Simulation summary

formula & space group & case & functional & remark & result \\
\hline
Mg3ZnS4 & P4/mmm & - & DFT-LDA & - & atomic volume 17 Å³/atom \\
Ba2CdGeO5 & #25 & under an applied pressure of 12 GPa & r²SCAN & - & maximum first-shell O–neighbour separation r_max 2.096 Å; volumetric strain -10.93 % \\
CoNiAl2 & #123 & +1% equibiaxial strain in (001) & GGA-PBEsol & - & lattice strain Δd/d0 of the (001) planes -1.334 % \\
SrCaFeNbO6 & #216 & - & LAK & not the ground state & net spin moment 0.5 μB per atom \\
SnSi5C6 & #156 & -2.4% equibiaxial strain in (0001) & MACE-MPA-0 (machine-learned potential) & - & atomic volume 11 Å³/atom \\
zinc-blende GeC & F-43m & - & MACE-MPA-0 (machine-learned potential) & - & Vickers hardness (empirical model) 17.34 GPa; polycrystalline longitudinal sound velocity 7.665 km/s; transverse sound velocity vt of the polycrystalline aggregate 4.494 km/s; elastic-constant Debye temperature TD 641.5 K \\
C & - & nanosheet, uniaxial strain of +1% in the sheet plane, transverse to the shortest primitive vector & GFN1-xTB (tight binding) & - & wavenumber of the lowest-lying optical phonon at the Brillouin zone centre (negative if imaginary) 771.6 cm^-1 \\
ordered Hf0.375Ti0.625Si & #25 & under an applied pressure of 20 GPa & GGA-PBEsol & - & density of states N(E) averaged over approximately EF ± 0.4 eV 0.468 states/eV per atom \\